Calculated properties

amorphous SiOCN with 11 at.% H (Si₄₀O₄₀N₁₈C₁₀H₁₄ model), reaction Si-C + H2S → Si-SH + H-C of one molecule with one Si-C bond, at one 1.98 Å bond picked for a low transition state and for a low product, with the attacked Si bonded to 2 O, 1 N and 1 C, and the leaving C to 2 H and 2 Si at angles of 97°, 109° and 140° to the bond, at the transition state
functional: r²SCAN+rVV10
remark: the glass is a bond-switching model
imaginary wavenumber with the rest of the glass held still: 1077 cm-1
distance from the attacked Si to the leaving C: 2.30 Å
distance from the attacked Si to the molecule's S: 2.57 Å
distance from the molecule's S to the transferred H: 1.55 Å
distance from the leaving C to the transferred H: 1.50 Å

borophosphosilicate glass with three B and two P to 14 Si (modelled as Si28B6P4O75), reaction B-O + CH3OH → B-OCH3 + H-O of one molecule with one B-O bond, at one 1.35 Å bond picked for a low product, with the attacked B bonded to 3 O, and the leaving O to 1 B and 1 Si at an angle of 155° to the bond, at the transition state
functional: r²SCAN+rVV10
remark: the glass is a bond-switching model; a higher saddle may lie on the way
imaginary wavenumber with the rest of the glass held still: 1359 cm-1
distance from the attacked B to the leaving O: 1.59 Å
distance from the attacked B to the molecule's O: 1.49 Å
distance from the molecule's O to the transferred H: 1.35 Å
distance from the leaving O to the transferred H: 1.22 Å

GeS₂ in the amorphous state, reaction Ge-S + H2 → Ge-H + H-S of one molecule with one Ge-S bond, at one typical 2.22 Å bond of the attacked GeS4 unit, leaving S shared by 2 Ge with a bond angle of 106°, transition-state values
functional: r²SCAN+rVV10
remark: a learned potential made the glass
imaginary wavenumber with the rest of the glass held still: 1152 cm-1
distance from the attacked Ge to the leaving S: 2.71 Å
distance from the attacked Ge to the molecule's attacking H: 1.78 Å
distance from the molecule's attacking H to the transferred H: 0.97 Å
distance from the leaving S to the transferred H: 1.72 Å

InGaZnO₄ in the amorphous state, reaction Zn-O + H2 → Zn-H + H-O of one molecule with one Zn-O bond, at one 2.05 Å bond picked for a low transition state, with the attacked Zn bonded to 4 O, and the leaving O to 2 Ga and 2 Zn at angles of 99°, 113° and 126° to the bond, at the transition state
functional: r²SCAN+rVV10
remark: a learned potential made the glass; other bonds change too; reducing the cations instead may be far more favourable
imaginary wavenumber with the rest of the glass held still: 688 cm-1
distance from the attacked Zn to the leaving O: 2.83 Å
distance from the attacked Zn to the molecule's attacking H: 1.73 Å
distance from the molecule's attacking H to the transferred H: 0.95 Å
distance from the leaving O to the transferred H: 1.32 Å